Calculated properties

With MACE-MPA-0 (machine-learned potential), we obtain for La1 Nb1 O6 Pb2 (Amm2) (remark: without LO-TO splitting) a highest Γ-point phonon frequency of 784 cm^-1.